Computed values

* B2CSe in R3m: LAK directional harmonic mean hole mass ⟨1/m_h*⟩⁻¹ 0.347 mₑ
* N4NbO4Ta3 in Cm: PBEsol (remark: doubtful) directional harmonic mean hole mass ⟨1/m_h*⟩⁻¹ 1.077 mₑ
* BaHfO6SnSr in I-4: LAK (remark: doubtful) directional harmonic mean hole mass ⟨1/m_h*⟩⁻¹ 1.473 mₑ
* F6SnZr in P2/c, 2D slab, 1-layer slab: LDA directional harmonic mean hole mass ⟨1/m_h*⟩⁻¹ 3.528 mₑ